| Crystal | Space group | Case | Method | Remark | Total energy minus that of the Pmm2 configuration in which 17% of pairs are unlike [meV per atom] |
|---|---|---|---|---|---|
| MoN<sub>2</sub>Ta | Pmm2 | Pmm2 order with 50% unlike pairs | HISS | doubtful: it includes the strain energy of another functional's geometry | -26.39 |